Computed values

Formula, Space group, System, Method, Result, experimental value
BiMgPd, F4̄3m, -, GGA-PBEsol, resistivity at 300 K of a square wire 8 nm wide 22.6 μΩ cm, -
As₄CsCu₂Ti₂, C222, -, r²SCAN, density 4.19 g/cm³; energy above competing phases 95 meV/atom; cohesive energy 3.81 eV/atom; states at Fermi level 0.61 per eV per atom, -
ThAsPo3, P4/nmm, -, r2SCAN+rVV10, density 9.54 g/cm³; energy above competing phases 68 meV/atom; cohesive energy 4.01 eV/atom; states at Fermi level 0.31 per eV per atom, -
CdIn₂Se₄, R3̄m, -, r²SCAN, mean electron effective mass 0.12 electron masses, "CdIn2Se4 (phase not stated): electron mass = 0.15 m_e (approximate, nearly independent of composition across the CdIn2Se4-CdIn2Te4 alloys, thermoelectric power)"
Bi₃BrTe, R3m, -, rev-vdW-DF2, formation energy -0.27 eV per atom, -
CsPbF3, R3c, -, HSE, computed band gap 4.77 eV, -
ClI₂Rh, Cmc2₁, -, r2SCAN+rVV10, computed band gap 1.09 eV, -
Sr2GaNbO6, I4/m, "temperature: 600, bands: hse06, doping: 21", "Boltzmann transport at a constant relaxation time (r2SCAN's bands fitted to HSE06's, with spin-orbit coupling)", Seebeck coefficient with 10²¹ holes per cm³ at 600 K from the bands alone 206 μV/K; conductivity mass with 10²¹ holes per cm³ at 600 K 1.97 mₑ; complexity factor with 10²¹ holes per cm³ at 600 K 4.1; peak power factor with holes at 600 K for 10 fs 60.9 μW/(cm K²); peak power factor with holes at 600 K for 10 fs along the best axis 76.4 μW/(cm K²); ratio of the best axis's peak power factor with holes at 600 K to the worst axis's at that doping 1.4, -
Cs2Te5, C2/m, -, r2SCAN+rVV10, net magnetic moment 0.00 μB per atom, -
GeHf₂I₄N₂, Amm2, -, HSE, computed band gap 1.71 eV, -
CHf₂In MAX phase, -, -, "phonons alone in r2SCAN, at 300 K", mean free path of electrons at 300 K in r2SCAN 16.6 nm, -
Ba₂F₂O₂, C2/m, -, BEEF-vdW, net magnetic moment 0.00 μB per atom, -